First-principles data

CdAlSbTe (R3m)
functional: r2SCAN+rVV10
E_f: -0.18 eV per atom